First-principles data

Task: estimate the LDA result for BSe [R-3m, no. 166].
Answer: theoretical smallest direct gap 2.873 eV

Q: What does HSE06 give for Mo15Ta [Pm-3m, no. 221] (+1.5% equibiaxial strain in (001))?
A: The volume is 15.9 Å³/atom.

Q: What does MS2 give for SnAgPd [P4mm, no. 99] (P = 4 GPa)?
A: The theoretical band gap is 0.00 eV.

Task: estimate the SCAN result for Ga2Ru [Fddd, no. 70].
Answer: volume 13.8 Å³/atom

Q: What does HSE06 give for NiPtTi2Ge2 [R3m, no. 160]?
A: The theoretical band gap is 1.14 eV.

Task: estimate the r²SCAN result for Ga4ZnMnO8 [F-43m, no. 216] (-2% equibiaxial strain in (111)).
Answer: mean electron effective mass 0.26 m_e

Task: estimate the r²SCAN result for YLiO2 [P63/mmc].
Answer: onset of strong absorption (10 per μm) 4.833 eV, reflectance at 589 nm 8.873 %, refractive index at 589 nm 1.849, extinction coefficient at 589 nm 0.000, refractive index at 193 nm 2.205 and extinction coefficient at 193 nm 0.580

Task: estimate the HSE06 result for TaCoIrAl5 [P1].
Answer: theoretical band gap 0.00 eV